First-principles data

r²SCAN gives AuScS2 in R-3m an electronic permittivity of 7.15, a lowest optical vibration at Γ of 77 cm⁻¹ and a highest vibration at Γ, with the longitudinal shift of 424 cm⁻¹.
r²SCAN predicts that KGe2SbTe4 in C2/m has an electronic permittivity of 21.75.
r²SCAN predicts that Bi2Cs3Br9 in P-3m1 has an electronic permittivity of 3.89.
r²SCAN predicts that PdNa2F6 in P321 has an electronic permittivity of 2.26, a lowest optical vibration at Γ of 39 cm⁻¹ and a highest vibration at Γ, with the longitudinal shift of 638 cm⁻¹.
r²SCAN predicts that CdZn(SeCN)4 in P1 has an electronic permittivity of 3.10, a lowest optical vibration at Γ of 25 cm⁻¹ and a highest vibration at Γ, with the longitudinal shift of 2191 cm⁻¹.
r²SCAN gives high-temperature monoclinic BiPO4 an electronic permittivity of 3.84.
r²SCAN predicts that YRbCs2Cl6 in Fm-3m has an electronic permittivity of 2.47.
r²SCAN predicts that AgBiCdSe3 in Imm2 has an electronic permittivity of 20.05.
r²SCAN gives HgZrO3 in C2/m an electronic permittivity of 4.34.
r²SCAN predicts that La3O2NSe in R3m has an electronic permittivity of 6.01, a lowest optical vibration at Γ of 71 cm⁻¹ and a highest vibration at Γ, with the longitudinal shift of 501 cm⁻¹.
r²SCAN gives Ba2CsI4Cl in I4/mcm an electronic permittivity of 3.55.
HSE06 predicts that GaGe2P in R3m has an electronic permittivity of 11.96, a lowest optical vibration at Γ of 73 cm⁻¹ and a highest vibration at Γ, with the longitudinal shift of 391 cm⁻¹.
r²SCAN gives Ge2TeI2 in R-3m an electronic permittivity of 14.05.
r²SCAN predicts that LiInO2 in I41/amd has an electronic permittivity of 3.96, a lowest optical vibration of 130 cm⁻¹, a highest vibration at Γ, with the longitudinal shift of 672 cm⁻¹ and a frequency of Li in step with its own copies of 302 cm⁻¹.
r²SCAN predicts that Bi2O2S in Pnnm has an electronic permittivity of 9.39.
r²SCAN gives ScLaO3 in R3c an electronic permittivity of 4.65, a lowest optical vibration at Γ of 51 cm⁻¹, a highest vibration at Γ, with the longitudinal shift of 693 cm⁻¹ and a mean frequency of the polar vibrations of 83 cm⁻¹.
r²SCAN predicts that ordered Hf0.5Zr0.5O2 in Pm has an electronic permittivity of 4.86, a lowest optical vibration at Γ of 133 cm⁻¹, a highest vibration at Γ, with the longitudinal shift of 730 cm⁻¹, a mean frequency of the polar vibrations of 233 cm⁻¹ and an ions' part of the static permittivity of 18.3.
r²SCAN predicts that SI2 in P4_2nm has an electronic permittivity of 8.13, a lowest optical vibration at Γ of 28 cm⁻¹, a highest vibration at Γ, with the longitudinal shift of 276 cm⁻¹ and a mean frequency of the polar vibrations of 28 cm⁻¹.
r²SCAN predicts that delafossite CuTaN2 in R-3m has an electronic permittivity of 13.36, a lowest optical vibration at Γ of 67 cm⁻¹, a highest vibration at Γ, with the longitudinal shift of 795 cm⁻¹ and a mean frequency of the polar vibrations of 90 cm⁻¹.
r²SCAN gives TaO4Cl in P2_1 an electronic permittivity of 4.08.
r²SCAN gives La2O2Se in I4/mmm an electronic permittivity of 5.54, a lowest optical vibration at Γ of 72 cm⁻¹ and a highest vibration at Γ, with the longitudinal shift of 549 cm⁻¹.
r²SCAN gives Li4SrP2 in R-3m an electronic permittivity of 6.67, a lowest optical vibration of 119 cm⁻¹, a highest vibration at Γ, with the longitudinal shift of 475 cm⁻¹ and a frequency of Li in step with its own copies of 354 cm⁻¹.
HSE06 predicts that LiHg2TaF8 in P-1 has an electronic permittivity of 2.28, a lowest optical vibration at Γ of 23 cm⁻¹ and a highest vibration at Γ, with the longitudinal shift of 693 cm⁻¹.
r²SCAN predicts that CuCsTe in P6_3/mmc has an electronic permittivity of 6.44.
r²SCAN gives W4K2O13 in P6 an electronic permittivity of 4.40, a lowest optical vibration at Γ of 36 cm⁻¹, a highest vibration at Γ, with the longitudinal shift of 991 cm⁻¹ and a mean frequency of the polar vibrations of 105 cm⁻¹.
PBEsol gives BaNbO2N in P4mm an electronic permittivity of 6.24, a lowest optical vibration at Γ of 130 cm⁻¹, a highest vibration at Γ, with the longitudinal shift of 879 cm⁻¹, a static birefringence of 3.88 and a lowest polar vibration of 130 cm⁻¹.
r²SCAN gives LuScW2N6 in Cm an electronic permittivity of 11.52.
HSE06 gives TiK2O3 in Cmcm an electronic permittivity of 2.95, a lowest optical vibration at Γ of 46 cm⁻¹ and a highest vibration at Γ, with the longitudinal shift of 876 cm⁻¹.
r²SCAN gives Li2WO4·H2O in P2_1 an electronic permittivity of 2.49, a lowest optical vibration at Γ of 61 cm⁻¹ and a highest vibration at Γ, with the longitudinal shift of 3734 cm⁻¹.
r²SCAN gives BiLi2SbO6 in C2 an electronic permittivity of 3.74, a lowest optical vibration at Γ of 104 cm⁻¹, a highest vibration at Γ, with the longitudinal shift of 682 cm⁻¹, a lowest polar vibration of 227 cm⁻¹ and a static birefringence of 0.93.
r²SCAN gives AlNaSiO4 in P2_1/c an electronic permittivity of 2.26.
r²SCAN gives Nd2Ti3O9 in C2/m an electronic permittivity of 5.66, a lowest optical vibration at Γ of 57 cm⁻¹, a highest vibration at Γ, with the longitudinal shift of 946 cm⁻¹ and a mean frequency of the polar vibrations of 115 cm⁻¹.